Simulation summary

When antisite boron on the nitrogen sublattice complexed with a carbon dopant on a nitrogen site in hexagonal BN (at the measured lattice, charge 0, spin 1/2, about C1 symmetry, nucleus: B with 3 B at 1.59 to 1.76 Å and 1 C at 1.87 Å, part of the defect and with the most spin) is calculated with r2SCAN on HSE06 geometries (remark: in a test radical the isotropic part was over 25% off the all-electron value), the isotropic ¹¹B hyperfine coupling constant is 42.7 MHz and the A_dip(¹¹B) (A∥ = A_iso + 2A_dip) is 27.9 MHz.